DFT results

When KTl₂NpF₈ in I4̄m2, #119 is calculated with r²SCAN, the electron mass (in the ab plane) is 9.5 m_e.
When Bi₂WO₆ (bismuth tungstate) in P4₂/mnm, #136 is calculated with r²SCAN, the electron mass (in the ab plane) is 0.49 m_e and the electron mass (along c) is 1.4 m_e.
When C17H15IO2S in P-1 is calculated with r²SCAN+rVV10, the electron mass (at 11° from the normal to the ac plane) is 4.3 m_e, the electron mass (at 8° from a) is 7.7 m_e and the electron mass (at 5° from the normal to the ab plane) is 22 m_e.
We ran r²SCAN+U+rVV10 on CsFeI₃ in C2/c, #15 and found that its electron mass (along a) is 2.4 m_e, its electron mass (along c) is 6.7 m_e and its electron mass (along b) is 10 m_e.
We ran r²SCAN+rVV10 on Rb₂PdWS₄ in Fddd, #70 and found that its electron mass (along b) is 1.6 m_e, its electron mass (along a) is 2.5 m_e and its electron mass (along c) is 3.5 m_e.
We ran r²SCAN+U on Tl₂Nb₆VCl₁₈ in R3̄, #148 and found that its electron mass (in the ab plane) is 19 m_e and its electron mass (along c) is 21 m_e.
We ran r²SCAN on SrGa₂(SeO₃)₄ in P1̄, #2 and found that its electron mass (at 4° from the normal to the bc plane) is 1.5 m_e, its electron mass (at 7° from [011]) is 3.3 m_e and its electron mass (at 30° from the normal to the ac plane) is 48 m_e.
When Ce₂PuS₆ in Immm, #71 is calculated with r²SCAN, the electron mass (along a) is 5.8 m_e.
When C6H8CoO4 in C2/c is calculated with r²SCAN+rVV10, the electron mass (at 5° from c) is 43 m_e.
We ran r²SCAN on NaCuHfSe2S in Cmcm and found that its electron mass (along a) is 0.21 m_e, its electron mass (along b) is 1.8 m_e and its electron mass (along c) is 2.1 m_e.
We ran r²SCAN+U on MnSiF6 in P21/c and found that its electron mass (along b) is 0.58 m_e, its electron mass (normal to the bc plane) is 0.59 m_e and its electron mass (along c) is 0.60 m_e.
We ran r²SCAN+rVV10 on Y₂CBr₂ in P3̄m1, #164 and found that its electron mass (in the ab plane) is 0.38 m_e and its electron mass (along c) is 2.5 m_e.
When CuGe12Si16P3 in P1 is calculated with r²SCAN, the electron mass (along [011]) is 0.16 m_e, the electron mass (at 31° from a) is 0.58 m_e and the electron mass (at 11° from [1−11]) is 1.5 m_e.
We ran r²SCAN on CsNa₂SbO₄ in I4̄2m, #121 and found that its electron mass (in the ab plane) is 0.48 m_e and its electron mass (along c) is 0.45 m_e.
We ran r²SCAN+U on Rb3Ce(PO4)2 in P-3m1 and found that its electron mass (in the ab plane) is 19 m_e.
When Cs2Cu2HfSe4 in C222 is calculated with r²SCAN+rVV10, the electron mass (along a) is 0.41 m_e, the electron mass (along c) is 0.53 m_e and the electron mass (along b) is 0.84 m_e.
When SbO₂(OH) in Fdd2, #43 is calculated with r²SCAN, the electron mass (along a) is 0.30 m_e, the electron mass (along b) is 0.34 m_e and the electron mass (along c) is 0.35 m_e.
When AcScTeO₆ in P312, #149 is calculated with r²SCAN, the electron mass (in the ab plane) is 0.54 m_e and the electron mass (along c) is 0.62 m_e.
We ran r²SCAN+U on Ba2SmMoO6 in P-1 and found that its electron mass (along [111]) is 0.67 m_e and its electron mass (at 3° from c) is 0.68 m_e.
When Na₂NiH₄ in I4/mmm, #139 is calculated with r²SCAN, the electron mass (in the ab plane) is 0.61 m_e and the electron mass (along c) is 0.55 m_e.
We ran r²SCAN on BiBS₃O₁₂ in C2/c, #15 and found that its electron mass (at 3° from c) is 2.2 m_e, its electron mass (at 3° from the normal to the bc plane) is 9.1 m_e and its electron mass (along b) is 40 m_e.
We ran r²SCAN on Na₂SeO₄ (sodium selenate) in Fddd, #70 and found that its electron mass (along b) is 0.51 m_e, its electron mass (along a) is 0.52 m_e and its electron mass (along c) is 0.61 m_e.
We ran r²SCAN+rVV10 on TlYCdCl₆ in P3̄1c, #163 and found that its electron mass (in the ab plane) is 0.65 m_e and its electron mass (along c) is 1.6 m_e.
When InCrSnCl₆ in P312, #149 is calculated with r²SCAN+U+rVV10, the electron mass (in the ab plane) is 3.7 m_e and the electron mass (along c) is 3.4 m_e.